First-principles data

| compound | symmetry | system | method | remark | result |
|---|---|---|---|---|---|
| monoclinic HfO₂ | P2₁/c | Ba atom occupying a Hf lattice site complexed with the H interstitial, net spin 1 μB at charge 0 and 0 μB at charge -1, in a metastable form at charge -1 | r2SCAN + one-dimensional multiphonon theory with HSE06 coupling | one charge is never the lowest (negative U); the host also self-traps holes; from an extrapolated curve; near or past the s-wave limit, so it only shows fast capture; such values missed their lab check badly, and real capture can be far faster | direct nonradiative multiphonon hole capture cross section at T = 300 K, initial charge state -1 2.6e-14 cm² |
| corundum (Al₂O₃) | - | Li atom occupying an Al lattice site, net spin 0 μB at charge 0 and 1 μB at charge -1 | DD-r2SCAN + one-dimensional multiphonon theory with HSE06 coupling | a lower electronic state was found; one vibration describes it poorly; other routes probably dominate; such values missed their lab check badly, and real capture can be far faster | direct nonradiative multiphonon hole capture cross section at T = 300 K, initial charge state -1 1.7e-19 cm² |
| wurtzite GaN | P63mc | Ca on Ga's site next to P on N's site, net spin 1 μB at charge 0 and 0 μB at charge -1 | r2SCAN + one-dimensional multiphonon theory with HSE06 coupling | the pair isn't bound at some charges; other routes probably dominate; such values missed their lab check badly, and real capture can be far faster | direct MPE electron capture cross section at 300 K (initial charge 0) 1.5e-21 cm² |
| 4H-SiC | P63mc | N on C's site next to a vacancy of C, on the hexagonal site of C and the quasi-cubic site of C, net spin 1 μB at charge 0 and 0 μB at charge -1 | DD-r2SCAN + one-dimensional multiphonon theory with HSE06 coupling | such values missed their lab check badly, and real capture can be far faster | direct MPE electron capture cross section at 300 K (initial charge 0) 2.5e-18 cm² |
| monoclinic Ga₂O₃ | - | vanadium atom occupying a Ga lattice site, on the Ga site with 4 O neighbours at a mean 1.84 Å, net spin 0 μB at charge +2 and 1 μB at charge +1, in a metastable form at charge +1 | HISS + one-dimensional multiphonon theory with HSE06 coupling | the host also self-traps holes; the repulsion is overstated; such values missed their lab check badly, and real capture can be far faster | direct nonradiative multiphonon hole capture cross section at T = 300 K, initial charge state +1 9.2e-22 cm² |
| cubic GaAs | - | Be atom occupying a Ga lattice site complexed with an As vacancy defect, net spin 1 μB at charge +1 and 0 μB at charge 0, in a metastable form at charge +1 and 0 | r2SCAN + one-dimensional multiphonon theory with HSE06 coupling | one charge is never the lowest (negative U); one vibration describes it poorly; one charge would lose its carrier to a band; from an extrapolated curve; such values missed their lab check badly, and real capture can be far faster | direct nonradiative multiphonon hole capture cross section at T = 300 K, initial charge state 0 3.2e-19 cm² |
| wurtzite ZnO | P63mc | Co on Zn's site, net spin 4 μB at charge +1 and 3 μB at charge 0 | HSE06 + one-dimensional multiphonon theory | other routes probably dominate; depends on where the coupling is taken; such values missed their lab check badly, and real capture can be far faster | direct MPE electron capture cross section at 300 K (initial charge +1) 2.7e-18 cm²; direct MPE electron capture cross section at 150 K (initial charge +1) 4.2e-18 cm²; direct MPE electron capture cross section at 450 K (initial charge +1) 2.5e-18 cm²; electron capture coefficient Cn at 300 K by direct multiphonon capture, initial charge state +1 6.4e-11 cm³/s; apparent activation energy for thermally activated electron capture, from σn(T) near 300 K, capture at charge +1 -0.01 eV |